Computed values

Q: What does MACE-MPA-0 (machine-learned potential) give for YCuZn2 (Fm-3m)?
A: The shear modulus (Hill average) is 12.84 GPa, the Young's modulus (Hill average) is 36.42 GPa, the highest zone-centre vibration of the computed cell is 190.7 cm⁻¹, the Poisson's ratio (Hill average) is 0.419, the longitudinal speed of sound in a polycrystal is 3.714 km/s and the transverse speed of sound in a polycrystal is 1.389 km/s.